{"compound": "Cu3Al4", "space_group": "No. 166", "method": "hybrid DFT (HSE06)", "ΔHf [eV/atom]": -0.1}
{"compound": "Cs2Se", "space_group": "No. 43", "method": "DFT-LDA", "remark": "doubtful: it includes the strain energy of another functional's geometry", "ΔHf [eV/atom]": -1.1}
{"compound": "Zr3NbTe8", "space_group": "No. 166", "system": "two-dimensional structure, 1 layer", "method": "r2SCAN+D3(BJ)", "ΔHf [eV/atom]": -0.8}
{"compound": "ZrNbW2N4", "space_group": "No. 187", "method": "r2SCAN+SOC", "remark": "doubtful: it includes the strain energy of another functional's geometry", "ΔHf [eV/atom]": -0.8}
{"compound": "SrAl4O7", "space_group": "No. 15", "method": "DFT (r2SCAN)", "ΔHf [eV/atom]": -3.3}
{"compound": "Ba2Ca2Au4BiSb3", "space_group": "No. 8", "method": "DFT (PBEsol)", "ΔHf [eV/atom]": -0.9}
{"compound": "ScFe3", "space_group": "No. 166", "method": "DFT (r2SCAN)", "ΔHf [eV/atom]": -0.1}
{"compound": "K2PdF3Br", "space_group": "No. 38", "method": "SevenNet-l3i5 (machine-learned potential)", "ΔHf [eV/atom]": -2.0}
{"compound": "Sr3Al2Sn2", "space_group": "No. 71", "method": "hybrid DFT (HSE06)", "remark": "doubtful: it includes the strain energy of another functional's geometry", "ΔHf [eV/atom]": -0.6}
{"compound": "MgRu2Ge2", "space_group": "No. 139", "method": "hybrid DFT (HSE06)", "remark": "doubtful: it includes the strain energy of another functional's geometry", "ΔHf [eV/atom]": -0.3}
{"compound": "BeZn3TeS3", "space_group": "No. 160", "method": "DFT (PBEsol)", "ΔHf [eV/atom]": -0.7}
{"compound": "InAl3As3Sb", "space_group": "Cm", "method": "PET-MAD-S 1.6+D3(BJ) (machine-learned potential)", "ΔHf [eV/atom]": -0.4}
{"compound": "Cs3Rb2CuBi2", "space_group": "R-3m", "method": "PET-OMat-S (machine-learned potential)", "ΔHf [eV/atom]": -0.3}
{"compound": "Cs4Bi2O5", "space_group": "No. 8", "method": "DFT (r2SCAN)", "ΔHf [eV/atom]": -1.5}
{"compound": "NaAlP2Se6", "space_group": "C2", "method": "r2SCAN+rVV10", "ΔHf [eV/atom]": -0.6}
{"compound": "K2Hg2AsSb", "space_group": "No. 156", "method": "r2SCAN+D4", "ΔHf [eV/atom]": -0.4}